First-principles data

Calculations on monoclinic HfO<sub>2</sub> (-111), hydroxylated to 2.3 terminal and 2.3 bridging OH per nm², with 6.1 HCl adsorbed per nm² (surface unit cell of 1.31 nm²) with r²SCAN+rVV10 yield a pre-modification mean Bader charge of surface Hf that becomes bonded to 1 added Cl of 2.71 e, a mean net atomic charge (Bader) after modification, surface Hf with 1 added Cl neighbors of 2.71 e, a mean Hf–O back-bond length before modification, for back bonds that stay intact, surface Hf bonded to 1 of the added Cl of 2.117 Å and a mean Hf–O back-bond length after modification, intact back bonds of surface Hf bonded to 1 added Cl of 2.142 Å. Calculations on an H atom (neighbours Zn at 1.77 Å (which has 4 O), In at 2.38 Å (5 O); nearest O at 2.29 and 2.43 Å) with the most spin in its sphere at interstitial H (charge 0; as H on metal; nearest metals Zn at 1.8 Å, In at 2.4 Å, Zn at 2.6 Å, In at 2.7 Å and Zn at 2.8 Å) in amorphous InGaZnO4 of low density (5.24 g/cm³) with r²SCAN (remark: a learned potential made the glass; the structure isn't a minimum in HSE06; this form is never the stable one in HSE06) yield a Fermi contact term of the ¹H hyperfine interaction of 823 MHz, a ¹H hyperfine interaction along the principal axis of weakest coupling of 819 MHz, a second-strongest principal hyperfine coupling to the hydrogen-1 nucleus of 821 MHz and a strongest principal hyperfine coupling to the hydrogen-1 nucleus of 828 MHz.